Calculated properties

* free-standing h-BN monolayer with one six-membered ring removed, plus one Sn adatom: RPBE on r²SCAN+rVV10 geometries (remark: not checked against measurements; leaving the opening costs more) barrier to pass through the sheet from where it lands 0.06 eV
* single K atom on freestanding 1H-NbS2 monolayer with an S divacancy formed by removing the top and bottom S atoms of one column: rev-vdW-DF2 (remark: not checked against measurements) barrier to pass through the sheet from where it lands 4.02 eV
* one In atom on free-standing monolayer 1H-WSe2 with one Se vacancy in the upper face: r²SCAN+rVV10 (remark: not checked against measurements) barrier to pass through the sheet from where it lands (from above) 6.06 eV, barrier to pass through the sheet from where it lands (from below) 5.25 eV
* one Al atom on free-standing pristine monolayer 1H-WSe2, at 2% biaxial tension: HSE06+rVV10 on r²SCAN+rVV10 geometries (remark: not checked against measurements; the saddle is unconfirmed) barrier to pass through the sheet from where it lands 1.75 eV
* 1H-MoTe2 monolayer, free-standing, with one top-side Te point vacancy and one Co atom: RPBE on r²SCAN+rVV10 geometries (remark: not checked against measurements; assumes that the spin changes freely) barrier to pass through the sheet from where it lands (from above) 2.69 eV, barrier to pass through the sheet from where it lands (from below) 0.12 eV
* single Ta atom on S-deficient freestanding monolayer 1T-PtS2, one S atom removed from the top surface: RPBE on r²SCAN+rVV10 geometries (remark: not checked against measurements; may not be converged; a trap on the path costs more to leave; from below, a trap on the path costs more to leave; assumes that the spin changes freely) barrier to pass through the sheet from where it lands (from above) 3.69 eV, barrier to pass through the sheet from where it lands (from below) 0.05 eV
* single W atom on freestanding pristine monolayer 1T-PtSe2: RPBE on r²SCAN+rVV10 geometries (remark: not checked against measurements) barrier to pass through the sheet from where it lands 0.74 eV, barrier to pass through the sheet from its deepest site 1.01 eV
* Sn adatom on freestanding 1T-PtSe2 (monolayer) with an isolated Pt vacancy: r²SCAN+rVV10 (remark: not checked against measurements; may not be converged; the atom pulls one of the sheet's from its place; a trap on the path costs more to leave; from below, a trap on the path costs more to leave; assumes that the spin changes freely; leaving the opening costs more) barrier to pass through the sheet from where it lands (from above) 1.06 eV, barrier to pass through the sheet from where it lands (from below) 1.15 eV
* one Cr atom on free-standing monolayer h-BN with a 21.8° tilt boundary of pentagons and heptagons, with N-N bonds: HSE06+rVV10 on r²SCAN+rVV10 geometries (remark: not checked against measurements; a trap on the path costs more to leave; from below, a trap on the path costs more to leave) barrier to pass through the sheet from where it lands (from above) 1.45 eV, barrier to pass through the sheet from where it lands (from below) 1.43 eV
* one Mg atom on free-standing graphene with a single C vacancy: r²SCAN+rVV10 (remark: not checked against measurements) barrier to pass through the sheet from where it lands 2.81 eV
* one Rh atom on a suspended graphene membrane with two adjacent carbon atoms missing: r²SCAN+rVV10 (remark: not checked against measurements; leaving the opening costs more) barrier to pass through the sheet from where it lands 0.70 eV
* one lithium atom on an unsupported 1H-MoS2 monolayer with two neighbouring columns of sulfur removed: RPBE on r²SCAN+rVV10 geometries (remark: not checked against measurements) barrier to pass through the sheet from where it lands 2.48 eV
* one Ag adatom on free-standing graphene with an isolated C vacancy at a biaxial tensile strain of 6%: HSE06+rVV10 on r²SCAN+rVV10 geometries (remark: not checked against measurements; leaving the opening costs more) barrier to pass through the sheet from where it lands 1.15 eV
* isolated Ir atom on free-standing monolayer h-BN with a tetravacancy (one N and its 3 neighbours removed) whose 6 rim sites are occupied by O: r²SCAN+rVV10 (remark: not checked against measurements; assumes that the spin changes freely) barrier to pass through the sheet from where it lands 0.96 eV
* single Ag atom on suspended single-layer GaSe with one V_Se in the top face: HSE06+rVV10 on r²SCAN+rVV10 geometries (remark: not checked against measurements; from below, a trap on the path costs more to leave) barrier to pass through the sheet from where it lands (from above) 1.77 eV, barrier to pass through the sheet from where it lands (from below) 0.70 eV
* one Nb atom on free-standing graphene with a four-atom vacancy (one C plus its three nearest neighbours removed) whose 6 rim atoms each carry one H: rev-vdW-DF2 on r²SCAN+rVV10 geometries (remark: not checked against measurements; leaving the opening costs more) barrier to pass through the sheet from where it lands 0.34 eV